Simulation summary

- Ti2NbN3 in I4/mmm, +2.4% biaxial strain in the (001) plane: PBEsol density of states within about 0.2 eV of the Fermi level 0.450 states/eV per atom, energy relative to the unstrained cell 23.63 meV/atom, mean in-plane stress, positive in tension 15.35 GPa
- Pb3SeTe2 in P-3m1: PBEsol lattice constant a 4.476 Å, lattice constant c 10.95 Å, density 8.353 g/cm³, mean distance to the nearest neighbour 3.141 Å
- Ga3ScO6 in R-3, R-3 order with 50% unlike pairs: MACE-MPA-0+D3(BJ) (machine-learned potential) bulk modulus 195 GPa
- PbHgSSe in Pmm2, no. 25: PET-MAD-S 1.6 (machine-learned potential) volume 27.5 Å³ per atom
- rock-salt ScN in Fm-3m: SCAN calculated band gap 0.38 eV [measured: band gap 0.9 eV]
- Li6F5Br in P2/m, at 4 GPa: rev-vdW-DF2 (remark: doubtful) hole mass (harmonic mean over directions) 0.561 m_e
- Hf5CuSn3 in P63/mcm, no. 193: PBEsol density of states within about 0.4 eV of the Fermi level 0.705 states/eV per atom
- ZrTi3NbN5 in I4mm, no. 107: rev-vdW-DF2 volume 10.4 Å³ per atom